Calculated properties

V_O + F near the interface of m-HfO2(001) on amorphous SiO2, 0.6 Å into the amorphous SiO2 from interface 1 by HISS (remark: one site in one model; includes a wider rearrangement of the stack; its depth differs with its charge; the same calculation in HSE06 missed its lab check) => (+1/-1) charge transition level above the VBM of monoclinic HfO2 5.74 eV